Calculated properties

## antifluorite dirubidium telluride (Fm-3m, No. 225), substitutional P on the Te site (P(Te)), 1 in every 8 substituted
PW91 results
net spin magnetization integrated over the cell: 1 μB
maximum spin magnetic moment on a single atom: 0.844 μB